Calculated properties

DFT-PBEsol run on ordered AgMg1.5Zn0.5 (#194) (remark: doubtful: the cell and its end members may not have kept one structure) finished: excess enthalpy over a mechanical mixture of P63/mmc AgZn2 and P63/mmc AgMg2 = -62.27 meV atom⁻¹